## TaVMo (space group P4/nmm)
r2SCAN+SOC results
density of states within about 0.2 eV of the Fermi energy: 1.049 states/eV per atom

## SrCu2O2 (space group I41/amd), Ti substituting for Sr, 1 in 6
r2SCAN results
calculated widest gap in the density of states around E<sub>F</sub>: 0.331 eV
calculated energy separation between the highest filled and lowest empty states: 0.197 eV
experiment: undoped SrCu2O2 (tetragonal, I41/amd): band gap = 3.3 eV (direct)

## Ag2Al (space group Cm), (010) surface, 5.8 Å film
PBEsol results
remark: doubtful
density of states within about 0.2 eV of the Fermi energy: 0.265 states/eV per atom

## CaMgFe<sub>6</sub>O<sub>10</sub> (space group Amm2)
r2SCAN results
volume: 10.2 Å³ per atom

## MnPdO<sub>4</sub> (space group C2/m), freestanding sheet, thickness 1 layer
HISS results
remark: not the ground state
E<sub>vac</sub> − E<sub>CBM</sub>: 6.20 eV

## PbCdSTe (space group R3m)
PET-OMat-S (machine-learned potential) results
bulk modulus: 47 GPa

## CdGa<sub>5</sub>Al<sub>5</sub>O<sub>16</sub> (space group Cm), zinc replacing gallium (ZnGa) (site 3 of 4), sublattice concentration 1/5
BEEF-vdW results
net spin magnetization integrated over the cell: 0.999 μB
maximum local spin moment: 0.173 μB

## bixbyite scandium oxide, lutetium replacing scandium (LuSc) (site 1 of 2), sublattice concentration 1/16
r2SCAN-L results
remark: doubtful: it includes the strain energy of another functional's geometry
ΔE<sub>sub</sub>: 0.18 eV

## BaPb<sub>4</sub>Te<sub>2</sub>S<sub>3</sub> (space group Imm2)
HSE06 results
remark: doubtful: the cell and its end members may not have kept one structure
mixing energy relative to BaPb<sub>4</sub>Te<sub>5</sub> and BaPb<sub>4</sub>S<sub>5</sub> in the Immm structure: 44.65 meV atom⁻¹

## high-pressure delta-vanadium pentoxide, ruthenium replacing vanadium (Ru<sub>V</sub>), sublattice concentration 1/8
HSE06 results
remark: doubtful: two programs disagree under PBEsol
maximum local spin moment: 1.484 μB

## Al2TeSe4 (space group I4/m)
PBEsol results
θ<sub>D</sub>^el: 241.6 K

## UBiTe (space group P4/nmm)
HSE06 results
calculated E<sub>gap</sub>: 0.00 eV